Task: estimate the GGA-PBEsol result for AgIn (P4/mmm) (+3% biaxial strain in the (110) plane).
Answer: N(E) within ~0.2 eV of EF 0.340 states/eV per atom, mean Fermi speed 12.18 10⁵ m/s, total energy per atom referenced to zero strain 8.492 meV/atom and mean biaxial stress (tension positive) 2.350 GPa

Q: What does AM05 give for L12 MnPt3 (Pm-3m)?
A: The N(E) within ~0.2 eV of EF is 0.821 states/eV per atom, the mean Fermi speed is 4.041 10⁵ m/s, the spin polarization near the Fermi level is 30.68 % and the maximum local spin moment is 3.664 μB.
Experimentally, MnPt3 (Pm-3m) has an ordered moment of 3.6 μB (Cu3Au type, for Mn, 77 K, atomically ordered).

Task: estimate the GGA-PBEsol result for CuZr (Pm-3m) (+0.8% uniaxial strain along [110]).
Answer: N(E) within ~0.2 eV of EF 1.324 states/eV per atom, mean Fermi speed 3.087 10⁵ m/s, spin polarization near the Fermi level -3.14 %, maximum local spin moment 0.092 μB and total energy per atom referenced to zero strain 0.301 meV/atom

Task: estimate the DFT-LDA result for alpha-NiS (P63/mmc) (+1.5% uniaxial strain along [1-100]).
Answer: N(E) within ~0.2 eV of EF 0.650 states/eV per atom, mean Fermi speed 3.355 10⁵ m/s, total energy per atom referenced to zero strain 0.867 meV/atom and stress along the uniaxial loading direction (positive for tension) 1.434 GPa

Q: What does LAK give for AlSbP2Br2 (P2/m) (at 2 GPa)?
A: The N(E) within ~0.2 eV of EF is 0.193 states/eV per atom.

Q: What does GGA-PBE give for SnSeTe (P3m1)?
A: The N(E) within ~0.2 eV of EF is 0.516 states/eV per atom and the mean Fermi speed is 7.210 10⁵ m/s.

Task: estimate the GGA-PBEsol result for InPtAgGa (F-43m) (on the lattice of MgPtAgGa).
Answer: N(E) within ~0.2 eV of EF 0.322 states/eV per atom and mean Fermi speed 7.076 10⁵ m/s

Task: estimate the PBEsol+D3 result for Al (I41/amd).
Answer: N(E) within ~0.2 eV of EF 0.484 states/eV per atom and mean Fermi speed 14.21 10⁵ m/s

Q: What does GGA-PBE give for CuInO2 (P3m1) (at 4 gigapascals)?
A: The N(E) within ~0.2 eV of EF is 0.434 states/eV per atom and the mean Fermi speed is 1.902 10⁵ m/s.

Q: What does WC give for a sheet of VSe2 (remark: doubtful)?
A: The N(E) within ~0.2 eV of EF is 0.707 states/eV per atom and the maximum local spin moment is 0.256 μB.

Task: estimate the GGA-PBE result for YRe2SiC (Cmcm) (strained +1.2% in shear between [010] and [001]).
Answer: N(E) within ~0.2 eV of EF 0.419 states/eV per atom

Q: What does GGA-PBE give for Ti5C2N3 (I4/mmm) (uniaxial strain ∥ [001]: -3%)?
A: The N(E) within ~0.2 eV of EF is 0.348 states/eV per atom, the total energy per atom referenced to zero strain is 15.88 meV/atom and the stress along the uniaxial loading direction (positive for tension) is -17.96 GPa.

Q: What does PBEsol+D3(BJ) give for bcc Sr (+1.6% equibiaxial strain in (001))?
A: The N(E) within ~0.2 eV of EF is 1.150 states/eV per atom.

Task: estimate the GGA-PBEsol result for Fe2Co2PtNi (P4mm) (+2.4% equibiaxial strain in (001)).
Answer: N(E) within ~0.2 eV of EF 0.760 states/eV per atom, spin polarization near the Fermi level -57.30 % and maximum local spin moment 2.789 μB

Task: estimate the RPBE result for Nb5VN3 (Cm) (+1.5% equibiaxial strain in (001)).
Answer: N(E) within ~0.2 eV of EF 0.473 states/eV per atom

Q: What does GGA-PBEsol give for CrWN2 (Imm2)?
A: The N(E) within ~0.2 eV of EF is 0.589 states/eV per atom, the mean Fermi speed is 2.753 10⁵ m/s, the spin polarization near the Fermi level is 27.04 % and the maximum local spin moment is 1.319 μB.

Task: estimate the rSCAN result for Li2AuGe (F-43m) (+0.8% uniaxial strain along [001]).
Answer: N(E) within ~0.2 eV of EF 0.247 states/eV per atom and mean Fermi speed 10.04 10⁵ m/s

Task: estimate the GGA-PBE result for VO2 (I41/amd).
Answer: N(E) within ~0.2 eV of EF 0.671 states/eV per atom, spin polarization near the Fermi level 98.92 % and maximum local spin moment 1.081 μB

Task: estimate the GGA-PBEsol result for Nb2W2Mo (Cm) (-3% equibiaxial strain in (001)).
Answer: N(E) within ~0.2 eV of EF 0.491 states/eV per atom, total energy per atom referenced to zero strain 31.66 meV/atom and mean biaxial stress (tension positive) -10.62 GPa

Q: What does DFT-LDA give for WAg (Pmma)?
A: The N(E) within ~0.2 eV of EF is 0.687 states/eV per atom and the mean Fermi speed is 4.481 10⁵ m/s.

Task: estimate the LDA (VWN) result for Pt3NiGe2Si2 (Pm).
Answer: N(E) within ~0.2 eV of EF 0.273 states/eV per atom

Task: estimate the r²SCAN result for WPtPd (Imm2) (-2.4% biaxial strain in the (001) plane).
Answer: N(E) within ~0.2 eV of EF 0.514 states/eV per atom and mean Fermi speed 5.421 10⁵ m/s

Task: estimate the PBE+rVV10L result for LaPdGa2 (Cmmm) (uniaxial strain ∥ [001]: -3%, transverse dimensions constant).
Answer: N(E) within ~0.2 eV of EF 0.643 states/eV per atom

Task: estimate the PW91 result for Sr2PbSnO6 (P4/mmm) (remark: doubtful).
Answer: N(E) within ~0.2 eV of EF 0.080 states/eV per atom